Computed values

Within DFT (LDA), substitutional bismuth on the tellurium site (site 6 of 8) in W3MoTe8 in Pm (12.5% Bi) is found to have an electronic density of states near the Fermi level (within about 0.4 eV) of 0.377 states/eV per atom.